At the LAK on r²SCAN geometries level, an O atom (bonded to 1 In, 1 Ga and 1 Zn; 2.71 Å from the defect) at an O vacancy holding one H (charge -1; as H on metal; the missing O was bonded to 1 In and 2 Ga; nearest metals Ga at 1.6 Å, In at 1.6 Å, Ga at 2.2 Å, In at 3.1 Å and Ga at 3.6 Å) in a-InGaZnO4 obtained at a quenching rate of 3 K ps⁻¹ (remark: such values missed their lab check; a learned potential made the glass; metals trap two of the electrons, and in HSE06 such forms are almost never as stable as charge +1) shows a C_Q(¹⁷O) of 4.03 MHz.